## N dangling bond (backed by two Si) with S in place of the N near the interface of Si4O5N2 on Si(001), depth in a-Si4O5N2 = 4.5 Å, relative to interface 2
HSE results
remark: one site in one model; not checked against measurements
passivation reaction energy (negative if exothermic) exchanging atoms with orthorhombic S8 and N2 molecules (Fermi level at mid-gap of Si): -1.11 eV

## an N dangling bond (backed by two Si) with S in place of the N near the interface of SiO2 on Si3N4, 6.0 Å into the amorphous Si3N4 from interface 2
HISS results
remark: one site in one model; not checked against measurements
passivation reaction energy (negative if exothermic) exchanging atoms with orthorhombic S8 and N2 molecules (Fermi level at mid-gap of amorphous Si3N4): -0.15 eV